First-principles data

Q: What does PBEsol give for α-PbO2-type stannic oxide (+2.4% isotropic strain within the (001) plane) (remark: doubtful)?
A: The mean electronic relative permittivity is 5.040 and the long-wavelength refractive index (mean over directions) is 2.245.
Experiment gives unstrained SnO2 (P42/mnm) an electronic permittivity of 4.1 (approximate value). Experiment gives unstrained SnO2 (tetragonal, P42/mnm) a refractive index of 1.996 (at 589 nm).

Q: What does LAK give for Ir1 Si2 Ti2 (Immm)?
A: The formation energy is -0.85 eV per atom.

Q: What does vdW-DF-cx give for B4 In1 N3 P2 (Imm2)?
A: The volume is 10.1 Å³ per atom.

Q: What does r2SCAN give for Co1 Ru1 Y4 (I422) (cell parameters taken from Sc4RuCo)?
A: The density of states within about 0.2 eV of the Fermi level is 0.978 states/eV per atom.

Task: estimate the HSE06 result for ScGa2AlN4 (Pmm2) (+2% uniaxial strain along [100]).
Answer: calculated band gap 3.69 eV

Q: What does SOGGA give for Fe1 K1 Lu2 O6 (R-3) (remark: doubtful: it includes the strain energy of another functional's geometry)?
A: The formation energy is -2.29 eV per atom.

Q: What does PBEsol give for MgGeBi2 (I-42d)?
A: The lowest optical phonon at the zone centre (negative if imaginary) is 12.60 cm⁻¹.

Q: What does PBEsol give for YSc2Al2N5 (Cm)?
A: The mean electronic relative permittivity is 8.884 and the long-wavelength refractive index (mean over directions) is 2.981.

Task: estimate the PBEsol result for Al1 As2 Ga1 (Pmm2).
Answer: volume 22.8 Å³ per atom

Q: What does rSCAN give for B1 Ca2 Pt1 (R3m) (remark: doubtful)?
A: The mean Fermi velocity is 3.759 10⁵ m/s.

Task: estimate the SevenNet-l3i5 (machine-learned potential) result for Ag1 La1 O3 (Ama2) (cell parameters taken from LaCuO3) (remark: without LO-TO splitting).
Answer: highest zone-center phonon 619 cm⁻¹

Q: What does SevenNet-l3i5 (machine-learned potential) give for Al1 C1 Ti3 (Pm-3m)?
A: The volume is 14.6 Å³ per atom.